Simulation summary

crystal	space group	system	measured	method	remark	result
NbCrPdO6	P-421m	-	-	r2SCAN	the magnetic order is undecided	largest atomic magnetic moment 2.33 μ_B; saturation magnetisation μ_0M_s 0.00 T; energy by which FM order is favored over the best competing order -1 meV per magnetic atom
HfW2O8	C2/c	-	-	HSE06	-	mean atomic volume 16.6 Å³ per atom
Au5V4N3	P-6m2	-	-	r2SCAN	-	largest atomic magnetic moment 1.01 μ_B; saturation magnetisation μ_0M_s 0.00 T; modulus of the electron spin polarization P(E_F) 0.00 %; energy by which FM order is favored over the best competing order -55 meV per magnetic atom
YBiTe3	R-3m	(10-14) surface	-	r²SCAN+rVV10	-	specific surface energy 0.59 J m⁻²
Be4CuO4F	R-3m	-	-	r²SCAN+U	-	Debye-averaged speed of sound 5.76 km s⁻¹; max. P-wave velocity V_P over all directions 11.83 km s⁻¹; minimum sound velocity over all directions 3.96 km s⁻¹; polycrystalline acoustic impedance 36.3 MRayl; minimum lattice thermal conductivity at 300 K (Cahill model) 1.79 W/mK
Cu4Zr5	I4/mmm	(1 1 0) face	-	r2SCAN	-	E_vac − E_F 3.69 eV
Th2CO2	P-3m1	-	-	r2SCAN	-	bulk modulus B 174 GPa
germanium ditelluride	Pna21	no spin	-	r²SCAN+rVV10	-	density 5.43 g/cc; E_coh 3.02 eV atom⁻¹
Sn4In	P6/mmm	-	-	r2SCAN	-	mean atomic volume 27.3 Å³ per atom
La6B6O18	Pm	-	-	HSE06	-	calculated minimum direct band gap 6.37 eV; calculated band gap with SOC 6.34 eV
TlGa3Al4I16	P2	gap: HSE06	-	the Bethe-Salpeter equation (on r²SCAN's bands, from HSE06's gap)	-	first bright exciton energy (based on the HSE06 gap) 3.34 eV
Zr5RbN6	P-3m1	-	-	r2SCAN	-	magnetic moment 0.00 Bohr magnetons per atom
chromium monotelluride	Fm-3m	-	CrTe (P63/mmc): saturation moment per atom = 1.25 μB	r2SCAN	-	magnetic moment 2.00 Bohr magnetons per atom
Ir2La5B6	R-3m	-	-	r2SCAN	-	elastic shear modulus 58 GPa; Young modulus 142 GPa
calcium titanate	R-3c	-	-	HSE06	-	magnetic moment 0.00 Bohr magnetons per atom
Ag2CdSnTe4	I-4	temperature: 600, bands: hse06, carriers: electrons, doping: 19	-	phonons at Γ and the response to a field (r²SCAN)	-	static dielectric constant used in AMSET 13.7; effective phonon energy for polar optical scattering 17 meV